DFT-PBEsol gives the (11-20) surface of TlAlPAs in No. 156 (film thickness 8.2 Å) a mean distance to the nearest neighbour of 2.428 Å, a distance between the film's outermost nuclei of 6.775 Å and a shortest distance between two atoms of 2.319 Å. DFT-r2SCAN predicts that a neutral cadmium vacancy (V_Cd) (site 1 of 2) in Cd2Zn2S3Se in No. 156 (calculated in a cell of 32 atoms) has a mean outward shift of the defect site's first shell of neighbours of -0.097 Å and a largest shift of a host atom of 0.150 Å. DFT-r2SCAN predicts that the (11-20) surface of CuPt-type GaInAs2 (film thickness 8.3 Å) has a mean distance to the nearest neighbour of 2.488 Å, a distance between the film's outermost nuclei of 7.071 Å and a shortest distance between two atoms of 2.430 Å. PET-OMat-S (machine-learned potential) gives the (100) surface of KC in No. 71 (film thickness 9.3 Å) a surface energy of 0.28 J/m2. LAK gives a neutral Li vacancy (next to 4 Ge and 4 Li) in Li2AuGe in F-43m (32-atom cell, from the pure elements) (remark: doubtful: it includes the strain energy of another functional's geometry) a formation energy of 0.76 eV. optB88-vdW gives the (001) surface of α-tungsten disilicide (film thickness 11.7 Å) a density of states within about 0.2 eV of the Fermi level of 0.477 states/eV per atom. DFT-r2SCAN gives niobium substituting for hafnium (Nb_Hf) in Ba3ZrHf2O9 in No. 123 (substitution level 1/4) (remark: doubtful: the moment doesn't fit the electron count, so bands are partly filled on this k-mesh) a net spin moment of the cell of 0.865 μB and a largest spin moment on one atom of 0.315 μB. DFT-PBEsol predicts that the (110) surface of TiMoN in I41md (5.9 Å film) has a work function of 3.60 eV.